We ran r²SCAN+U on MgO (F-43m) and found that its magnetic moment is 0.00 Bohr magnetons per atom. We ran r2SCAN on NaMo₆Se₂S₆ (#148) (remark: the magnetic order is undecided) and found that its magnetic moment is 0.08 Bohr magnetons per atom. When MgCl₂ (magnesium chloride) (#62) is calculated with PBE, the magnetic moment is 0.00 Bohr magnetons per atom. We ran r²SCAN+rVV10 on the gold iridium iodide Au₃IrI₆ (#148) and found that its magnetic moment is 0.00 Bohr magnetons per atom.